Calculated properties

r²SCAN run on GeO6Si2 [C2], +0.5% isotropic strain within the (001) plane finished: lattice parameter a = 8.694 angstrom, lattice parameter b = 4.927 angstrom, c lattice constant = 5.485 angstrom, crystal density = 3.177 g/cm^3, average distance from each atom to its closest neighbor = 1.631 angstrom, d_min(Si–first shell) = 1.614 angstrom